First-principles data

When the band of the C-C stretch of CH2 bonded to C and O (mixed with the rock of CH2 bonded to C and O; one mode per cell) at the reacting site after the step O-HfCl3* + glycol → O-HfCl2(OCH2CH2OH)* + HCl (earlier: HfCl4 binds at O-H and loses Cl as HCl) on alpha-cristobalite SiO2 (101) surface carrying 4.9 × 10¹⁴ single silanols/cm² (cell area 1.6 nm²) is calculated with rev-vdW-DF2 (remark: such values missed their lab check in r2SCAN+rVV10; the product may have lower forms), the ν̃_harm is 891 1/cm.